Calculated properties

Within hybrid DFT (HSE06), Ga5NAs4 (I-4) is found to have a density of 5.508 g/cm³, a mean distance to the nearest neighbour of 2.215 Å, a lattice constant a of 8.570 Å, a lattice constant c of 5.438 Å and a mean distance from the N site to its 4 nearest neighbours of 2.002 Å.
CaZnAgSi2 (I-4m2) was studied in DFT (PBEsol), where its volume equals 17.9 Å³/atom.
Na4H2O2BrCl (Pm) (-2% uniaxial strain along [010]) was studied in DFT (r2SCAN) (remark: without LO-TO splitting), where its highest zone-center phonon frequency equals 3766 cm-1.
Within DFT (LDA), GaB3As3Sb (P3m1) (remark: without LO-TO splitting) is found to have a highest zone-center phonon frequency of 667 cm-1.